First-principles data

Compound  Case  Functional  Remark  Result
bare Rh(111)  Cl atom (in Cl3W; bonded to W, and to 2 Rh of the surface) of the adsorbed product of the step WCl4* → WCl3* + Cl* (earlier: WCl5 dissociates at its bond to Cl), coverage 1.01 per nm²  r2SCAN+rVV10  the product may have lower forms  bond length Cl-W 2.52 Å; shortest bond length Cl-Rh (to the surface) 2.46 Å; longest bond length Cl-Rh (to the surface) 2.51 Å; height above the adsorbate-free surface's top heavy atom 2.2 Å
HfO2(-111) (monoclinic, hydroxylated, 2.3 terminal OH nm⁻² + 2.3 bridging OH nm⁻²)  Cl atom (bonded to W; accepting an H bond from O; one of 2 alike) of intact adsorbed WCl6, θ = 0.76 nm⁻²  r2SCAN+rVV10  at best metastable, as a reacted form is lower; a bond of the surface opens  bond length Cl-W 2.34 Å; hydrogen-bond length from H to its acceptor (accepted from O) 2.32 Å; height above the adsorbate-free surface's top heavy atom 1.8 Å